## C [Fd-3m], interstitial Si, charge -1, 1 unpaired electron, no free-carrier scattering, 1e20 defects/cm³
HSE06 (partly with r²SCAN force constants) + T-matrix and Boltzmann transport results
remark: the same calculation in r2SCAN missed its lab check on dopants that give free carriers; leaves out scattering by the defect's spin or reorientation; from a small supercell, whose images affect the defect strongly
reduction of the lattice thermal conductivity at 300 K: 77 %
added thermal resistivity at 300 K: 1.3 m K/kW

## zinc-blende BP [F-43m], Ge on B's site, charge +1, no free-carrier scattering, 1e20 defects/cm³
r²SCAN + T-matrix and Boltzmann transport results
remark: this method missed its lab check on dopants that give free carriers
reduction of the lattice thermal conductivity at 300 K: 64 %
added thermal resistivity at 300 K: 3.8 m K/kW

## BN [F-43m, No. 216], Hf_B center, 1E20 defects/cc, defect charge +1, free-carrier scattering off
HSE06 (partly with r²SCAN force constants) + T-matrix and Boltzmann transport results
remark: the same calculation in r2SCAN missed its lab check on dopants that give free carriers; the defect's scattering is probably a little low; from a small supercell, whose images affect the defect strongly
reduction of the lattice thermal conductivity at 300 K: 70 %
added thermal resistivity at 300 K: 2.6 m K/kW

## AlAs, Fe_Al center, charge q = 0, 2S = 5, n_def = 1×10²⁰ cm⁻³
r²SCAN + T-matrix and Boltzmann transport results
remark: this method missed its lab check; leaves out scattering by the defect's spin or reorientation
reduction of the lattice thermal conductivity at 300 K: 46 %
added thermal resistivity at 300 K: 8.4 m K/kW

## zinc-blende AlP [F-43m], W on Al's site, charge +1, 2 unpaired electrons, no free-carrier scattering, 1e20 defects/cm³
PBEsol (partly with r²SCAN force constants) + T-matrix and Boltzmann transport results
remark: the same calculation in r2SCAN missed its lab check on dopants that give free carriers; the defect's scattering is probably a little low; leaves out scattering by the defect's spin or reorientation
reduction of the lattice thermal conductivity at 300 K: 63 %
added thermal resistivity at 300 K: 21 m K/kW

## Si, Y_Si center, 1E20 defects/cm3 of charge +1, Y relaxes away from the ideal site, phonon scattering by carriers not included
HSE06 (partly with r²SCAN force constants) + T-matrix and Boltzmann transport results
remark: the same calculation in r2SCAN missed its lab check on dopants that give free carriers; rough, as its electronic state depends on the k-points
reduction of the lattice thermal conductivity at 300 K: 68 %
added thermal resistivity at 300 K: 12 m K/kW

## MgO, Sn_Mg center, 1E20 defects/cc, defect charge +2, free-carrier scattering off
PBEsol (partly with r²SCAN force constants) + T-matrix and Boltzmann transport results
remark: the same calculation in r2SCAN missed its lab check on dopants that give free carriers; the defect's scattering is probably a little low
reduction of the lattice thermal conductivity at 300 K: 29 %
added thermal resistivity at 300 K: 7.6 m K/kW

## beta-Si3N4, In_Si center, charge state -1, free-carrier scattering neglected, defect concentration 1 × 10²⁰ cm⁻³, directionally averaged
HSE06 (partly with r²SCAN force constants) + T-matrix and Boltzmann transport results
remark: the same calculation in r2SCAN missed its lab check on dopants that give free carriers; the defect's scattering is probably a little low; may not be converged in the phonon mesh; this method makes the pure crystal's conductivity far too high; a defect's relative effect may be much too large
reduction of the lattice thermal conductivity at 300 K: 69 %

## zinc-blende GaAs [F-43m], Gd on Ga's site, neutral, 1e20 defects/cm³
HSE06 (partly with r²SCAN force constants) + T-matrix and Boltzmann transport results
remark: the same calculation in r2SCAN missed its lab check; from a small supercell, whose images affect the defect strongly
reduction of the lattice thermal conductivity at 300 K: 55 %
added thermal resistivity at 300 K: 27 m K/kW

## 4H-SiC [P63mc], V on C's site, 4H polytype, quasi-cubic (k) C site, charge +3, V relaxed off the site, like an interstitial beside a vacancy, no free-carrier scattering, 1e20 defects/cm³, averaged over directions
PBEsol (partly with r²SCAN force constants) + T-matrix and Boltzmann transport results
remark: the same calculation in r2SCAN missed its lab check on dopants that give free carriers; the defect's scattering is probably a little low; from a small supercell, whose images affect the defect strongly
reduction of the lattice thermal conductivity at 300 K: 69 %
added thermal resistivity at 300 K: 5.3 m K/kW

## cubic BAs [F-43m], interstitial Ni, neutral, 1e20 defects/cm³
r²SCAN + T-matrix and Boltzmann transport results
remark: this method missed its lab check; rough, as an atom is too loosely held to be harmonic
reduction of the lattice thermal conductivity at 300 K: 84 %
added thermal resistivity at 300 K: 3.7 m K/kW

## ZnInGaO4 [R3m], vacancy on O's site, ordered model, (1 Zn + 3 In)-coordinated O site, neutral, 1e20 defects/cm³, averaged over directions
r²SCAN + T-matrix and Boltzmann transport results
remark: this method missed its lab check; the real, disordered material conducts heat much less well; probably a little high, from the phonon mesh; a lower structure may have been missed; this charge state may not be the stable one
reduction of the lattice thermal conductivity at 300 K: 30 %
added thermal resistivity at 300 K: 17 m K/kW

## zinc-blende Ge0.5Si0.5, Se_Ge center, ordered approximant, net defect charge +2 e, 1×10²⁶ defects/m³, e-ph scattering omitted
HSE06 (partly with r²SCAN force constants) + T-matrix and Boltzmann transport results
remark: the same calculation in r2SCAN missed its lab check on dopants that give free carriers; from a small supercell, whose images affect the defect strongly; the real, disordered material conducts heat much less well
reduction of the lattice thermal conductivity at 300 K: 25 %
added thermal resistivity at 300 K: 2.5 m K/kW

## AlN, Ge_Al center, charge state +1, free-carrier scattering neglected, defect concentration 1 × 10²⁰ cm⁻³, directionally averaged
HSE06 (partly with r²SCAN force constants) + T-matrix and Boltzmann transport results
remark: the same calculation in r2SCAN missed its lab check on dopants that give free carriers; the defect's scattering is probably a little low
reduction of the lattice thermal conductivity at 300 K: 44 %
added thermal resistivity at 300 K: 2.3 m K/kW

## alpha-BeO, Ge_Be center, charge state +2, free-carrier scattering neglected, defect concentration 1 × 10²⁰ cm⁻³, directionally averaged
r²SCAN + T-matrix and Boltzmann transport results
remark: this method missed its lab check on dopants that give free carriers; the defect's scattering is probably a little low
reduction of the lattice thermal conductivity at 300 K: 58 %
added thermal resistivity at 300 K: 3.9 m K/kW

## InP, Li_In center, 1E20 defects/cc, defect charge -2, free-carrier scattering off
HSE06 (partly with r²SCAN force constants) + T-matrix and Boltzmann transport results
remark: the same calculation in r2SCAN missed its lab check on dopants that give free carriers; the defect's scattering is probably a little low; the change in the bonds probably reaches beyond the atoms calculated
reduction of the lattice thermal conductivity at 300 K: 65 %
added thermal resistivity at 300 K: 26 m K/kW